| crystal | space group | case | functional | remark | result | experimental value |
|---|---|---|---|---|---|---|
| tetragonal TiZn2O4 | - | S_O (next to 1 Ti and 3 Zn), 1 in 16 | DD-PBE0 | - | calculated largest energy gap near the Fermi level 3.563 eV; calculated electronic gap between occupied and empty levels 3.563 eV | undoped TiZn2O4 (cubic inverse spinel, Fd-3m): optical gap 3.56 eV (direct Tauc plot, phase assigned within multiphase powder, diffuse reflectance Tauc plot) |
| orthorhombic MgB4 (magnesium boride) | #62 | Cu_Mg, 1 in 8 | HSE06 | doubtful: it includes the strain energy of another functional's geometry | ΔE_sub 1.87 eV | - |
| Fe3Ge | Pm-3m | Si substituting for Ge, 25% Si | r2SCAN | - | DOS near E_F (about ±0.4 eV) 0.505 states/eV per atom; spin polarisation of the electronic states near the Fermi level -7.68 %; total magnetization of the cell 29.89 Bohr magnetons; largest local spin magnetic moment μ_spin 2.580 Bohr magnetons | - |
| orthorhombic Au-Ag-Al compound Au5Ag2Al | #55 | (100)-oriented surface, 5.6 Å film | PBEsol | - | DOS near E_F (about ±0.2 eV) 0.378 states/eV per atom | - |
| triclinic ordered Ti0.5Zr0.5Se0.5Te1.5 | #1 | - | r2SCAN+D3(BJ) | - | cell parameter a 3.824 Å; lattice constant b 6.642 Å; cell parameter along the c axis 7.570 Å; ρ 5.997 g cm⁻³; mean nearest-neighbour distance 2.692 Å; average nearest-neighbor distance around Ti (CN = 6) 2.752 Å | - |
| NaGaO2 | - | (010) film, about 7 Å thick, with K for the outermost Na | PBEsol | - | electron affinity χ 2.49 eV | - |
| CaPt2GeSi | P4/nmm | - | PBEsol | - | lowest zone-center optical phonon frequency (negative if imaginary) 53.24 cm^-1 | - |
| rock-salt PbSe | Fm-3m | - | r2SCAN | - | cell parameter a 6.182 Å | a = 6.127 Å (NaCl type, 300 K) |
| monoclinic Ir-Rh compound Ir2Rh3 | #11 | (010)-oriented surface, 3.8 Å film | PBEsol | - | surface formation energy 3.03 J/m2 | - |
| tetragonal Co-Zn compound Co4Zn | #87 | (110)-oriented surface, 7.8 Å film | r2SCAN | - | DOS near E_F (about ±0.2 eV) 0.735 states/eV per atom; spin polarisation of the electronic states near the Fermi level -61.17 %; largest local spin magnetic moment μ_spin 2.079 Bohr magnetons | - |
| tetragonal KAgSe (potassium silver selenide) | #129 | Pb_Ag, 1 in 8 | HSE06 | - | calculated largest energy gap near the Fermi level 1.351 eV; calculated electronic gap between occupied and empty levels 0.000 eV | - |
| monoclinic Fe-Co-Pd-Ni compound Fe6Co4PdNi | #10 | - | HSE06 | - | largest local spin magnetic moment μ_spin 3.399 Bohr magnetons | - |
| monoclinic ordered Hf0.25Zr0.75S2 | #10 | two-dimensional crystal, 1 layer | r2SCAN+D3(BJ) | - | mean nearest-neighbour distance 2.556 Å; out-of-plane distance between the outermost atoms 2.893 Å; cell parameter a 3.674 Å; lattice constant b 12.70 Å | - |
| hexagonal ordered Ta0.375Nb0.625N | #187 | C_N (site 1 of 4), 12.5% C | BEEF-vdW | - | DOS near E_F (about ±0.4 eV) 0.241 states/eV per atom | - |
| monoclinic Fr2Na3I5 (francium sodium iodide) | #12 | (010)-oriented surface, 7.4 Å film | HSE03 | - | calculated energy band gap 3.47 eV | - |
| orthorhombic Sc4C2SbP | #38 | - | OFR2 | - | DOS near E_F (about ±0.4 eV) 0.251 states/eV per atom | - |